Simulation summary

| Formula | System | Theory | Remark | Result |
|---|---|---|---|---|
| Si dangling bond back-bonded to three Si atoms near the SiO2/Si(001) interface (model 3) | 0.8 Å into the Si from interface 2, total charge 0, reaction: Si• + HCl → Si-Cl + H | LC-ωPBE | one path at one site in one model; the start was held apart, and is no minimum; the released atom ends up bonded, not free; may include a change elsewhere in the stack; not checked against measurements | E_TS − E_IS 0.50 eV; energy of reaction (final minus initial state) -0.56 eV |
| unsaturated bond on a Si atom bonded to three O atoms, close to the interface of SiO2 on Si0.5Ge0.5(001) strained to match Si | 3.6 Å into the amorphous SiO2 from interface 2, total charge 0, reaction: Si• + H2S → Si-SH + H | r²SCAN+rVV10 | one path at one site in one model; an end point may not be fully relaxed; not checked against measurements | E_TS − E_IS 0.15 eV; reverse barrier 0.05 eV; energy of reaction (final minus initial state) 0.11 eV |
| dangling bond on a Si atom bound to one other Si and two O atoms in the vicinity of the SiO2 interface on (110) Si0.75Ge0.25 pseudomorphic to Si | 1.4 Å into the amorphous SiO2 from interface 1, total charge -1, reaction: Si-H → H in one of that atom's back bonds | r2SCAN meta-GGA | one path at one site in one model; the bonds that change differ from those named; an end point may not be fully relaxed; the reactants have a lower arrangement; the same calculation in HSE06 missed its lab check | E_TS − E_IS 0.23 eV |